Q: What does HSEsol give for CuPtLa$_{3}$ (C2/m)?
A: The density of states within about 0.2 eV of the Fermi level is 0.758 states/eV per atom.

Task: estimate the GGA-PBEsol result for Pd2Sn (P-62m).
Answer: elastic constant C33 160.5 GPa, elastic constant C44 54.52 GPa and Poisson's ratio (Hill average) 0.368

Q: What does PBEsol+D3 give for the (110) Cu$_{9}$Ag surface (P4/m) (12.2 Å thick film) (remark: doubtful: it includes the strain energy of another functional's geometry)?
A: The surface energy is 2.82 J/m².

Task: estimate the HSE result for a neutral vacant Ta site (site 1 of 3) in MoTa$_{5}$ (P4/mmm) (24-atom supercell).
Answer: density of states within about 0.4 eV of the Fermi level 0.945 states/eV per atom

Task: estimate the HISS result for the (110) surface of Ta2WMn (Fm-3m) (8.8 Å film).
Answer: computed band gap 0.00 eV

Q: What does r2SCAN+rVV10 give for the (10$\bar{1}$0) CuRbCs$_{4}$Sb$_{2}$ surface (R$\bar{3}$m) (9.1 Å thick film)?
A: The surface energy is 0.34 J/m².

Task: estimate the PET-OMat-S (machine-learned potential) result for SrCaAg4Ge2S8 (P222).
Answer: energy of formation -0.72 eV per atom

Task: estimate the LAK result for the (11$\bar{2}$0) HfBeSi surface (P6$_{3}$/mmc) (5.5 Å thick film).
Answer: work function 4.36 eV

Q: What does LDA give for a thin film exposing the (001) face of SnAg$_{4}$Se$_{5}$ (thickness: approx. 8 Å)?
A: The work function is 5.00 eV.

Task: estimate the GGA-PBEsol result for the (0001) AlZn$_{3}$Ag$_{3}$ surface (P6$_{3}$/m) (11.1 Å thick film) (remark: doubtful).
Answer: work function 4.65 eV

Q: What does GGA-PBEsol give for Rh at the Ir position in Ti2CrIr (Fm-3m) (site fraction 1/8)?
A: The density of states within about 0.4 eV of the Fermi level is 0.898 states/eV per atom, the spin polarisation near the Fermi level is -34.18 %, the net spin moment of the cell is 4.97 μB and the largest spin moment on one atom is 0.782 μB.

Q: What does r2SCAN+SOC give for a Bi dopant on a Sn site (next to 1 Ge and 3 Sn) in Sn$_{5}$Ge$_{2}$Si$_{5}$ (Pm) (1-in-10 replacement) (remark: doubtful: it includes the strain energy of another functional's geometry)?
A: The substitution energy is 0.84 eV.

Q: What does PBEsol+U give for GdCo2B2 (I4/mmm)?
A: The net moment is 1.42 μB per atom.
Experimentally, GdCo2B2 (I4/mmm) has a saturation moment per atom of 1.4 μB (single crystal).

Task: estimate the rev-vdW-DF2 result for the RhCoCuAl3 (010) surface (Amm2) (slab thickness = 10.4 Å).
Answer: work function 4.92 eV

Task: estimate the r2SCAN-L result for a neutral vacant Te site in ordered PbSnSe$_{1.5}$Te$_{0.5}$ (Pmmm) (32-atom supercell).
Answer: computed gap between filled and empty levels 0.000 eV

Task: estimate the LDA result for a neutral interstitial B atom in Mo$_{2}$W$_{2}$Ta$_{3}$P$_{7}$ (P3m1) (42-atom cell, μ$_{i}$ = μ$_{i}$(pure element)) (remark: doubtful: it includes the strain energy of another functional's geometry).
Answer: defect formation energy 1.59 eV